Computed values

formula  space group  system  theory  result  measured
monoclinic C3 Hf2 Mo2  C2/m  -  r²SCAN  crystal density 10.91 g cm⁻³; energy above the convex hull of competing phases 43 meV/atom; energy of cohesion 7.32 eV per atom; DOS at E_F 0.39 per eV per atom  -
TiFeRhAl  F-43m  -  r²SCAN  crystal density 7.46 g cm⁻³; energy above the convex hull of competing phases -17 meV/atom; energy of cohesion 5.32 eV per atom  -
orthorhombic Ag2 Au1  Immm  -  r²SCAN  crystal density 13.17 g cm⁻³; energy above the convex hull of competing phases 0 meV/atom; energy of cohesion 3.12 eV per atom; DOS at E_F 0.24 per eV per atom  -
orthorhombic Ir1 P2  Pbca  -  r²SCAN  crystal density 9.30 g cm⁻³; energy above the convex hull of competing phases 33 meV/atom; energy of cohesion 5.43 eV per atom  Ir1 P2 (arsenopyrite, P21/c): density 9.25 g/cm³ (298 K)
orthorhombic Cu1 Nb1 Te6 W2  Cmc2_1  -  r²SCAN  crystal density 8.58 g cm⁻³; energy above the convex hull of competing phases 82 meV/atom; energy of cohesion 4.17 eV per atom  -
RuAs  Pnma  -  r²SCAN  crystal density 9.60 g cm⁻³; energy above the convex hull of competing phases 32 meV/atom; energy of cohesion 4.89 eV per atom; DOS at E_F 0.17 per eV per atom  -
tetragonal Ag4 As4 Cs1 In1 Se12 Sn1  I-4  -  r2SCAN+rVV10  crystal density 5.26 g cm⁻³; energy of cohesion 3.13 eV per atom  -
rhombohedral Ba3 Mn2 O8  R-3m  -  r2SCAN+U  crystal density 5.33 g cm⁻³  density 5.25 g/cm³
tetragonal Au2 Sn1 Tm2  P4_2/mnm  -  r²SCAN  crystal density 12.68 g cm⁻³; energy above the convex hull of competing phases 38 meV/atom; DOS at E_F 0.27 per eV per atom  -
tetragonal Ca4 Nd1 O5  I4/m  -  r²SCAN  crystal density 4.48 g cm⁻³; energy above the convex hull of competing phases 71 meV/atom; DOS at E_F 0.19 per eV per atom  -
hexagonal Ni3 U1  P6_3/mmc  -  r²SCAN  crystal density 12.35 g cm⁻³; energy above the convex hull of competing phases 61 meV/atom; energy of cohesion 5.04 eV per atom; DOS at E_F 1.16 per eV per atom  -
Mg3N2  P-3m1  -  r²SCAN  crystal density 2.93 g cm⁻³; energy above the convex hull of competing phases 133 meV/atom; energy of cohesion 3.73 eV per atom  Mg3N2 (Ia-3): cohesive energy 442.96 kcal/mol (enthalpy of atomisation at 298.15 K); Mg3N2 (Mn2O3 type, Ia-3): density 2.712 g/cm³
trigonal Hg1 N1 Si1  P-3m1  -  r2SCAN+rVV10  crystal density 8.27 g cm⁻³; energy above the convex hull of competing phases 286 meV/atom; energy of cohesion 3.95 eV per atom; DOS at E_F 0.19 per eV per atom  -
rhombohedral F3 N1  R3m  -  r2SCAN+rVV10  crystal density 2.07 g cm⁻³; energy above the convex hull of competing phases 10 meV/atom; energy of cohesion 2.43 eV per atom  -
cubic Cs8 Sb4 Sn1  Fd-3m  -  r²SCAN  crystal density 4.01 g cm⁻³; energy above the convex hull of competing phases -12 meV/atom; energy of cohesion 2.04 eV per atom  -
orthorhombic Cs2 Cu1 Te4 Tl1 V1  Pna2_1  -  r²SCAN  crystal density 5.31 g cm⁻³; energy above the convex hull of competing phases 10 meV/atom; energy of cohesion 3.07 eV per atom  -
rhombohedral Li1 S7 Zr4  R3m  -  r2SCAN+rVV10  crystal density 4.08 g cm⁻³; energy above the convex hull of competing phases 67 meV/atom; energy of cohesion 5.70 eV per atom; DOS at E_F 0.26 per eV per atom  -
Pb4Cu2Se3S2  C2/m  no spin  r²SCAN  crystal density 7.47 g cm⁻³; energy of cohesion 3.46 eV per atom  -
TiRhBi  F-43m  -  r²SCAN  crystal density 9.88 g cm⁻³; energy above the convex hull of competing phases -60 meV/atom; energy of cohesion 4.74 eV per atom  -
orthorhombic P2 Si2 V5  Cmce  -  GGA-PBEsol  crystal density 5.37 g cm⁻³; energy above the convex hull of competing phases 113 meV/atom; DOS at E_F 1.08 per eV per atom  -
orthorhombic N4 W2 Zr1  Pnnm  -  r²SCAN  crystal density 10.70 g cm⁻³; energy above the convex hull of competing phases -106 meV/atom; energy of cohesion 6.89 eV per atom; DOS at E_F 0.04 per eV per atom  -
GdBiFe2O6  Pmn21  -  r²SCAN  crystal density 8.13 g cm⁻³; energy above the convex hull of competing phases 30 meV/atom; energy of cohesion 5.37 eV per atom  -
tetragonal Co4 Pt5  I4/mmm  -  r²SCAN  crystal density 16.41 g cm⁻³; energy above the convex hull of competing phases 38 meV/atom; energy of cohesion 5.33 eV per atom; DOS at E_F 0.55 per eV per atom  -
Ta3Os  Pm-3n  -  r²SCAN  crystal density 17.94 g cm⁻³; energy above the convex hull of competing phases -68 meV/atom; energy of cohesion 8.37 eV per atom; DOS at E_F 0.60 per eV per atom  -